First-principles data

Task: estimate the PET-MAD-S 1.6 (machine-learned potential) result for ordered Mg0.5Cd0.5Te (P3m1, trigonal) (+1.5% uniaxial strain along [11-20]).
Answer: strain energy per atom 0.908 meV/atom and σ (uniaxial, tension positive) 0.550 GPa

Task: estimate the MEAM (force field) result for MnFeNi6 (P4/mmm, tetragonal) (-3.6% biaxial strain in the (001) plane, other dimensions held).
Answer: strain energy per atom 40.68 meV/atom and direction-averaged in-plane stress σip (positive for tension) -17.61 GPa

Q: What does PBE give for wurtzite indium nitride (+0.75% biaxial strain in the (0001) plane)?
A: The strain energy per atom is 1.323 meV/atom and the direction-averaged in-plane stress σip (positive for tension) is 1.755 GPa.

Q: What does EAM (force field) give for Fe2Co2Pd3Ni (P2/m) (-0.8% biaxial strain in the (001) plane)?
A: The strain energy per atom is 1.614 meV/atom and the direction-averaged in-plane stress σip (positive for tension) is -2.561 GPa.

Q: What does Tersoff (force field) give for 10H-silicon carbide (P3m1, trigonal) (+2.4% uniaxial strain along [1-100])?
A: The strain energy per atom is 8.205 meV/atom and the σ (uniaxial, tension positive) is 10.55 GPa.

Task: estimate the PBE result for orthorhombic perovskite barium titanate (-3% biaxial strain in the (001) plane, other dimensions held).
Answer: strain energy per atom 27.20 meV/atom and direction-averaged in-plane stress σip (positive for tension) -11.86 GPa

Task: estimate the PET-MAD-S 1.6 (machine-learned potential) result for ordered Ge0.875Si0.125 (P3m1, trigonal) (+3% biaxial strain in the (0001) plane).
Answer: strain energy per atom 17.62 meV/atom and direction-averaged in-plane stress σip (positive for tension) 3.963 GPa

Q: What does PBE give for ordered Si0.5Ge0.5 (Pmm2, orthorhombic) (+3% biaxial strain in the (001) plane) (remark: doubtful)?
A: The strain energy per atom is 16.83 meV/atom.